Calculations on a (100)-oriented Cl1 Fe1 P1 surface (space group Pmn21) (8.3 Å thick) with DFT-LDA (remark: doubtful: it includes the strain energy of another functional's geometry) yield an E_surf of 1.2 J/m2.
Calculations on a (100) slab of Cr-Fe compound CrFe4 (space group C2/m) (17.2 Å thick) with DFT (PBEsol) yield an E_surf of 3.0 J/m2.
With PET-OMat-S (machine-learned potential), we obtain for the (110) surface of MgDy (space group Pm-3m) (5.3 Å film) an E_surf of 0.9 J/m2.
With revTPSS, we obtain for a (100)-oriented Al3 As2 N1 surface (space group I-4m2) (7.5 Å thick) (remark: doubtful: it includes the strain energy of another functional's geometry) an E_surf of 0.7 J/m2.
With DFT (r2SCAN), we obtain for a (010) slab of zirconium titanium nitride ZrTiN2 (space group Pmmn) (4.4 Å thick) (remark: doubtful: it includes the strain energy of another functional's geometry) an E_surf of 1.5 J/m2.
Calculations on a (10-10)-oriented wurtzite ZnO surface (8.5 Å thick) with DFT (PBE) yield an E_surf of 0.8 J/m2.
Calculations on a (100)-oriented Bi1 Cu1 O1 Te1 surface (space group P4/nmm) (6.0 Å thick) with DFT (PBEsol) yield an E_surf of 0.5 J/m2.
With DFT (r2SCAN), we obtain for a (110)-oriented Ge1 Pd1 Pt1 Si1 surface (space group Pmc21) (9.3 Å thick) (remark: doubtful: it includes the strain energy of another functional's geometry) an E_surf of 1.1 J/m2.